DFT results

| crystal | space group | system | method | result |
|---|---|---|---|---|
| MnFe64Si63 | Pm-3m | no spin | DFT (r2SCAN) | atomic volume 10.1 Å^3/atom |
| tetragonal GeTi₂Zr(121) surface | P4₂/n | - | DFT (r2SCAN) | surface energy σ 1.89 J/m^2 |
| tetragonal La₄Pt₄Sr | I4/m | - | DFT (r2SCAN) | B0 51 GPa |
| tetragonal AgAlHg₂S₄ | I-42m | - | r2SCAN+rVV10 | E_f -0.55 eV per atom |